1. Cu1 I5 Na1 Rb3 (Imm2): r²SCAN (remark: doubtful: the cell and its end members may not have kept one structure) energy of mixing from Rb3Na2I5 and Rb3Cu2I5 in the Immm structure 23.47 meV/atom